Calculated properties

Crystal	Space group	System	Theory	Remark	Net spin on the atom (in its Voronoi cell) [electrons]
HfZrO4	Pc	Fe on Hf's site, polar orthorhombic phase, Hf and Zr in alternate (001) planes, charge +2, spin 2, about C1 symmetry, nucleus: Fe with 6 O at 1.79 to 1.94 Å, part of the defect and with the most spin	r²SCAN on HSE06 geometries	a lower, rearranged state exists; the ground state is unsure	2.473